Calculated properties

We ran r2SCAN on Sn2GaHf4N2 in P-6m2, No. 187 and found that its atomic volume is 17.2 Å^3/atom. We ran r2SCAN on Ni8VZr7As8 in Pm, No. 6 and found that its atomic volume is 15.1 Å^3/atom. We ran r2SCAN on Cs4ZrTiAs4 in I222 and found that its atomic volume is 39.2 Å^3/atom. We ran r2SCAN on TaNb2AuC2S in R3m and found that its atomic volume is 14.2 Å^3/atom.